La3ScO6 (space group Amm2, no. 38), F-on-O substitution (next to 2 Sc), 1/18 substitution; r2SCAN; M_tot per cell 1 Bohr magnetons; max. atomic spin moment ms 0.093 Bohr magnetons
InSe2, neutral Se vacancy (next to 3 In) in a sheet, 24 atoms/cell; LDA; M_tot per cell 0.000 Bohr magnetons; max. atomic spin moment ms 0.000 Bohr magnetons
Ti9MnGe7 (space group P-31m, no. 162), dopants far apart; r2SCAN (remark: doubtful); M_tot per cell 3.244 Bohr magnetons
NiC4N2H8O4 (space group C2/m, no. 12), Cl-on-O substitution, 1/8 substitution; r2SCAN; M_tot per cell 5 Bohr magnetons; max. atomic spin moment ms 1.674 Bohr magnetons
Li2CrO2F (space group P-3m1, no. 164), Hg-on-Li substitution, 1/8 substitution; LDA+U (remark: not the ground state); M_tot per cell 12.96 Bohr magnetons; max. atomic spin moment ms 2.980 Bohr magnetons
GaAl2P2Sb (space group I-4m2, no. 119), Zn-on-Al substitution, 1/10 substitution; PBEsol (remark: doubtful); M_tot per cell 0.252 Bohr magnetons; max. atomic spin moment ms 0.031 Bohr magnetons
La2STe2 (space group Cmc21, no. 36), Sb-on-Te substitution (10-fold site), 1/12 substitution; r2SCAN; M_tot per cell 1 Bohr magnetons; max. atomic spin moment ms 0.459 Bohr magnetons
Y2FeZnC (space group P4/mmm, no. 123), neutral Y-on-Zn antisite defect, 30 atoms/cell; r2SCAN+rVV10 (remark: doubtful); M_tot per cell 1.767 Bohr magnetons
B20 CoSi (space group P213), Cu substituting for Si, 1 in 16; vdW-DF-cx (remark: doubtful: the moment doesn't fit the electron count, so bands are partly filled on this k-mesh); M_tot per cell 2.527 Bohr magnetons; max. atomic spin moment ms 0.227 Bohr magnetons
pyrite-type magnesium peroxide, Sb-on-Mg substitution, 1/16 substitution; r2SCAN; M_tot per cell 1 Bohr magnetons; max. atomic spin moment ms 0.073 Bohr magnetons
M'-yttrium tantalate, Na-on-Ta substitution, x_Na = 25%; HLE16; M_tot per cell 4 Bohr magnetons; max. atomic spin moment ms 0.803 Bohr magnetons
ordered Cd0.375Zn0.625S0.75Te0.25 (space group P3m1, no. 156), P-on-S substitution (site 2 of 6), 1/18 substitution; LDA (remark: doubtful); M_tot per cell 0.126 Bohr magnetons; max. atomic spin moment ms 0.043 Bohr magnetons